According to r2SCAN meta-GGA, Y$_3$Zn$_9$Ge$_2$ [Immm] has a mean Bader basin volume (Y) of 16.0 Å³, a mean Bader basin volume (Zn) of 17.5 Å³ and a mean Bader basin volume (Ge) of 21.8 Å³.
At the r2SCAN meta-GGA level, BiTeO$_4$ [C2] shows a mean Bader basin volume (Bi) of 17.5 Å³, a mean Bader basin volume (Te) of 12.9 Å³ and a mean Bader basin volume (O) of 13.4 Å³.